[RPBE//rev-vdW-DF2] cyclo[CH(SiH3)CHCHCHCH]* → Cp(ads) + SiH3* on the Si-terminated (111) surface of CoSi2 (remark: the reactant is unbound in this method, so this means little): activation energy from the adsorbed reactant = 0.98 eV
[optB88-vdW//rev-vdW-DF2] reaction cyclo[CH(SiH2)CHCHCHCH]* → cyclo[CH(SiH)CHCHCHCH]* + H* on Si-terminated ZrSi2(021) (axes c < a < b) (remark: the same calculation in rev-vdW-DF2 missed its lab check): activation energy from the adsorbed reactant = 0.58 eV
[rev-vdW-DF2] ZnI* dissociation to Zn* and I* on the Mo(110) surface (remark: this method missed its lab check; a bond is so stretched that an adsorbate may be little more than its pieces; the path may rise further; the barrier may be far too high, as the path may not begin at the reactant's lowest pose; the path may not begin at the reactant's pose; only an estimate, as no saddle converged): activation energy from the adsorbed reactant = 0.95 eV
[r²SCAN+rVV10//rev-vdW-DF2] elementary step Pt(CH3)2* + * → Pt(CH2)(CH3)* + H* on Pt(111) (remark: the same calculation in rev-vdW-DF2 missed its lab check; a stray imaginary mode, so a lower structure may lie near): activation energy from the adsorbed reactant = 0.45 eV
[optB88-vdW//rev-vdW-DF2] splitting of chemisorbed SiBr3 into adsorbed SiBr2 and a bromine adatom on Si-terminated C54-type TiSi2(111) (remark: the same calculation in rev-vdW-DF2 missed its lab check): activation energy from the adsorbed reactant = 0.13 eV
[rev-vdW-DF2] *CH2NH2 → *CHNH2 + *H on RuAl(100) (Al-terminated) (remark: this method missed its lab check): activation energy from the adsorbed reactant = 1.67 eV
[rev-vdW-DF2] dissociation of adsorbed CuCl into adsorbed Cu and Cl on Cu(111) (remark: this method missed its lab check; it probably has a faster way to split): activation energy from the adsorbed reactant = 0.17 eV, transition-state level on the energy profile, with the gas-phase reactant as zero = -2.26 eV
[RPBE//rev-vdW-DF2] CH2C* dissociation to CHC* + H* on the NiAl(110) surface exposing both Al and Ni: activation energy from the adsorbed reactant = 1.11 eV
[r²SCAN+rVV10//rev-vdW-DF2] elementary step CCCH2CH(O)O* + * → CCCHCH(O)O* + H* on W(110) (remark: the same calculation in rev-vdW-DF2 missed its lab check): activation energy from the adsorbed reactant = 0.95 eV
[r²SCAN+rVV10//rev-vdW-DF2] HCl* + * → Cl* + H* on Al/Rh-terminated RhAl(110), with * a surface site (remark: the same calculation in rev-vdW-DF2 missed its lab check; the top lies below the separated reactants or products): activation energy from the adsorbed reactant = -0.02 eV, transition-state level on the energy profile, with the gas-phase reactant as zero = -0.28 eV
[RPBE//rev-vdW-DF2] elementary step CH3N(C)CH2* + * → CH3N(C)CH* + H* on Ru(0001): activation energy from the adsorbed reactant = 0.71 eV
[r²SCAN+rVV10//rev-vdW-DF2] reaction SiOC(CH3)(CHC(CH3)(O))* → acac* + Si* on Ni/Si-terminated NiSi(111), acac: acetylacetonate (remark: the same calculation in rev-vdW-DF2 missed its lab check; the surface itself rearranges; the barrier may be too low, as DFT didn't follow the whole path): activation energy from the adsorbed reactant = 0.42 eV